isolated neutral Ni–Pd atom pair, lowest electronic state found, head-on collision, by centre-of-mass energy / scalar-relativistic MP2 (remark: not checked against measurements) / minimum approach distance at an energy of 1 eV 1.856 angstrom / minimum approach distance at an energy of 3 eV 1.749 angstrom / minimum approach distance at an energy of 10 eV 1.502 angstrom / minimum approach distance at an energy of 30 eV 1.287 angstrom / minimum approach distance at an energy of 100 eV 1.046 angstrom / minimum approach distance at an energy of 300 eV 0.820 angstrom
an isolated pair of neutral Mg and S atoms, lowest electronic state found, head-on collision, by centre-of-mass energy / scalar-relativistic CCSD(T) (remark: not checked against measurements) / minimum approach distance at an energy of 1 eV 1.680 angstrom / minimum approach distance at an energy of 3 eV 1.590 angstrom / minimum approach distance at an energy of 10 eV 1.402 angstrom / minimum approach distance at an energy of 30 eV 1.138 angstrom / minimum approach distance at an energy of 100 eV 0.824 angstrom / minimum approach distance at an energy of 300 eV 0.601 angstrom
isolated neutral Li–Cd atom pair, lowest electronic state found, head-on collision, by centre-of-mass energy / scalar-relativistic ωB97M-V (remark: not checked against measurements) / minimum approach distance at an energy of 1 eV 2.028 angstrom / minimum approach distance at an energy of 3 eV 1.698 angstrom / minimum approach distance at an energy of 10 eV 1.314 angstrom / minimum approach distance at an energy of 30 eV 1.016 angstrom / minimum approach distance at an energy of 100 eV 0.741 angstrom / minimum approach distance at an energy of 300 eV 0.513 angstrom
isolated neutral Te–Cs atom pair, lowest electronic state found, head-on collision, by centre-of-mass energy / scalar-relativistic r2SCAN (remark: not checked against measurements) / minimum approach distance at an energy of 1000 eV 0.750 angstrom / minimum approach distance at an energy of 3000 eV 0.537 angstrom
isolated neutral Cu–Rb atom pair, lowest electronic state found, head-on collision, by centre-of-mass energy / scalar-relativistic Hartree-Fock (remark: not checked against measurements) / minimum approach distance at an energy of 1 eV 2.399 angstrom / minimum approach distance at an energy of 3 eV 2.005 angstrom / minimum approach distance at an energy of 10 eV 1.609 angstrom / minimum approach distance at an energy of 30 eV 1.316 angstrom / minimum approach distance at an energy of 100 eV 1.029 angstrom / minimum approach distance at an energy of 300 eV 0.806 angstrom
an isolated pair of neutral In and Hf atoms, lowest electronic state found, head-on collision, by centre-of-mass energy / scalar-relativistic Hartree-Fock (remark: not checked against measurements) / minimum approach distance at an energy of 300 eV 0.973 angstrom / minimum approach distance at an energy of 1000 eV 0.732 angstrom / minimum approach distance at an energy of 3000 eV 0.538 angstrom
isolated neutral S–I atom pair, lowest electronic state found, head-on collision, by centre-of-mass energy / scalar-relativistic Hartree-Fock (remark: not checked against measurements) / minimum approach distance at an energy of 1 eV 1.968 angstrom / minimum approach distance at an energy of 3 eV 1.851 angstrom / minimum approach distance at an energy of 10 eV 1.654 angstrom / minimum approach distance at an energy of 30 eV 1.424 angstrom / minimum approach distance at an energy of 100 eV 1.123 angstrom / minimum approach distance at an energy of 300 eV 0.837 angstrom
isolated neutral Rb–Cd atom pair, lowest electronic state found, head-on collision, by centre-of-mass energy / scalar-relativistic LDA (remark: not checked against measurements) / minimum approach distance at an energy of 1000 eV 0.676 angstrom / minimum approach distance at an energy of 3000 eV 0.4764 angstrom
isolated neutral N–V atom pair, lowest electronic state found, head-on collision, by centre-of-mass energy / scalar-relativistic ωB97M-V (remark: not checked against measurements) / minimum approach distance at an energy of 1 eV 1.187 angstrom / minimum approach distance at an energy of 3 eV 1.145 angstrom / minimum approach distance at an energy of 10 eV 1.046 angstrom / minimum approach distance at an energy of 30 eV 0.902 angstrom / minimum approach distance at an energy of 100 eV 0.716 angstrom / minimum approach distance at an energy of 300 eV 0.541 angstrom
isolated neutral Ir–Pb atom pair, lowest electronic state found, head-on collision, by centre-of-mass energy / scalar-relativistic LDA (remark: not checked against measurements; lacks spin-orbit coupling, which matters here) / minimum approach distance at an energy of 1 eV 1.906 angstrom / minimum approach distance at an energy of 3 eV 1.856 angstrom / minimum approach distance at an energy of 10 eV 1.730 angstrom / minimum approach distance at an energy of 30 eV 1.545 angstrom / minimum approach distance at an energy of 100 eV 1.292 angstrom
isolated neutral In–Bi atom pair, lowest electronic state found, head-on collision, by centre-of-mass energy / scalar-relativistic LDA (remark: not checked against measurements) / minimum approach distance at an energy of 300 eV 1.035 angstrom / minimum approach distance at an energy of 1000 eV 0.776 angstrom / minimum approach distance at an energy of 3000 eV 0.570 angstrom
isolated neutral F–Ir atom pair, lowest electronic state found, head-on collision, by centre-of-mass energy / scalar-relativistic LDA (remark: not checked against measurements; lacks spin-orbit coupling, which matters here) / minimum approach distance at an energy of 1 eV 1.376 angstrom / minimum approach distance at an energy of 3 eV 1.339 angstrom / minimum approach distance at an energy of 10 eV 1.248 angstrom / minimum approach distance at an energy of 30 eV 1.108 angstrom / minimum approach distance at an energy of 100 eV 0.901 angstrom / minimum approach distance at an energy of 300 eV 0.701 angstrom
isolated neutral Sr–Pt atom pair, lowest electronic state found, head-on collision, by centre-of-mass energy / scalar-relativistic Hartree-Fock (remark: not checked against measurements) / minimum approach distance at an energy of 300 eV 0.955 angstrom / minimum approach distance at an energy of 1000 eV 0.713 angstrom / minimum approach distance at an energy of 3000 eV 0.521 angstrom
isolated neutral He–Sr atom pair, lowest electronic state found, head-on collision, by centre-of-mass energy / scalar-relativistic PBE0 (remark: not checked against measurements) / minimum approach distance at an energy of 1 eV 1.983 angstrom / minimum approach distance at an energy of 3 eV 1.611 angstrom / minimum approach distance at an energy of 10 eV 1.264 angstrom / minimum approach distance at an energy of 30 eV 0.948 angstrom / minimum approach distance at an energy of 100 eV 0.647 angstrom / minimum approach distance at an energy of 300 eV 0.436 angstrom
isolated neutral Ca–Sr atom pair, lowest electronic state found, head-on collision, by centre-of-mass energy / scalar-relativistic ωB97M-V (remark: not checked against measurements) / minimum approach distance at an energy of 1000 eV 0.556 angstrom / minimum approach distance at an energy of 3000 eV 0.3817 angstrom
an isolated pair of neutral F and I atoms, lowest electronic state found, head-on collision, by centre-of-mass energy / scalar-relativistic MP2 (remark: not checked against measurements) / minimum approach distance at an energy of 1000 eV 0.4892 angstrom / minimum approach distance at an energy of 3000 eV 0.3217 angstrom
isolated neutral Os–Pt atom pair, lowest electronic state found, head-on collision, by centre-of-mass energy / scalar-relativistic Hartree-Fock (remark: not checked against measurements) / minimum approach distance at an energy of 1000 eV 0.776 angstrom / minimum approach distance at an energy of 3000 eV 0.587 angstrom
isolated neutral Sr–Ag atom pair, lowest electronic state found, head-on collision, by centre-of-mass energy / scalar-relativistic CCSD(T) (remark: not checked against measurements) / minimum approach distance at an energy of 1000 eV 0.678 angstrom / minimum approach distance at an energy of 3000 eV 0.4778 angstrom
isolated neutral Ga–I atom pair, lowest electronic state found, head-on collision, by centre-of-mass energy / scalar-relativistic PBE0 (remark: not checked against measurements) / minimum approach distance at an energy of 1 eV 1.896 angstrom / minimum approach distance at an energy of 3 eV 1.818 angstrom / minimum approach distance at an energy of 10 eV 1.646 angstrom / minimum approach distance at an energy of 30 eV 1.416 angstrom / minimum approach distance at an energy of 100 eV 1.131 angstrom / minimum approach distance at an energy of 300 eV 0.894 angstrom
isolated neutral S–Ga atom pair, lowest electronic state found, head-on collision, by centre-of-mass energy / scalar-relativistic CCSD(T) (remark: not checked against measurements) / minimum approach distance at an energy of 1 eV 1.595 angstrom / minimum approach distance at an energy of 3 eV 1.533 angstrom / minimum approach distance at an energy of 10 eV 1.393 angstrom / minimum approach distance at an energy of 30 eV 1.193 angstrom / minimum approach distance at an energy of 100 eV 0.922 angstrom / minimum approach distance at an energy of 300 eV 0.701 angstrom
isolated neutral Al–Xe atom pair, lowest electronic state found, head-on collision, by centre-of-mass energy / scalar-relativistic MP2 (remark: not checked against measurements) / minimum approach distance at an energy of 1 eV 2.496 angstrom / minimum approach distance at an energy of 3 eV 2.148 angstrom / minimum approach distance at an energy of 10 eV 1.778 angstrom / minimum approach distance at an energy of 30 eV 1.450 angstrom / minimum approach distance at an energy of 100 eV 1.083 angstrom / minimum approach distance at an energy of 300 eV 0.804 angstrom
an isolated pair of neutral B and La atoms, lowest electronic state found, head-on collision, by centre-of-mass energy / scalar-relativistic r2SCAN (remark: not checked against measurements) / minimum approach distance at an energy of 300 eV 0.627 angstrom / minimum approach distance at an energy of 1000 eV 0.414 angstrom / minimum approach distance at an energy of 3000 eV 0.2611 angstrom
isolated neutral Zn–Ru atom pair, lowest electronic state found, head-on collision, by centre-of-mass energy / scalar-relativistic CCSD(T) (remark: not checked against measurements) / minimum approach distance at an energy of 1000 eV 0.611 angstrom / minimum approach distance at an energy of 3000 eV 0.4387 angstrom
an isolated pair of neutral Cd and Hf atoms, lowest electronic state found, head-on collision, by centre-of-mass energy / scalar-relativistic MP2 (remark: not checked against measurements; lacks spin-orbit coupling, which matters here) / minimum approach distance at an energy of 1 eV 2.336 angstrom / minimum approach distance at an energy of 3 eV 2.120 angstrom / minimum approach distance at an energy of 10 eV 1.798 angstrom / minimum approach distance at an energy of 30 eV 1.504 angstrom / minimum approach distance at an energy of 100 eV 1.209 angstrom